| crystal | symmetry | system | functional | remark | average lateral strain [%] |
|---|---|---|---|---|---|
| Mo1 Se3 Te1 W1 | P3m1 | uniaxial strain ε = -1.5% along [11-20] | rev-vdW-DF2 | - | 0.280 |
| CoCuAl2 | P4/mmm | -3% uniaxial strain along [001] | PBE | - | 1.234 |
| Cu2 O4 Si1 | I41/amd | uniaxial strain ε = -1.5% along [001] | PBEsol | doubtful | 0.225 |
| As3 Ga2 In2 Sb1 | R3m | uniaxial strain ε = -0.75% along [0001] | PBEsol | - | 0.175 |
| Mo1 S4 V1 | P-3m1 | uniaxial strain ε = -0.5% along [1-100] | PBE+D3(BJ) | - | 0.096 |
| In1 S1 | I4/mcm | uniaxial strain ε = -2.25% along [110] | LDA | - | 0.677 |
| Hf1 In2 Mg1 O6 | P-3m1 | uniaxial strain ε = +1.5% along [11-20] | r2SCAN | - | -0.516 |
| Al1 C1 Nb1 Ti1 | P-6m2 | uniaxial strain ε = +3% along [0001] | PBEsol | - | -0.596 |
| CuAu-ordered Ga2PAs | P-4m2 | uniaxial strain ε = -0.5% along [001] | PBEsol | - | 0.152 |
| Ge1 Si2 Sn1 | P3m1 | uniaxial strain ε = -1.6% along [11-20] | PBEsol | - | 0.351 |
| O4 Ru1 Ti1 | P-421m | uniaxial strain ε = +0.5% along [001] | PBE | - | -0.183 |
| In3 P1 Sb2 | I4/mmm | uniaxial strain ε = +0.8% along [001] | PBE | - | -0.212 |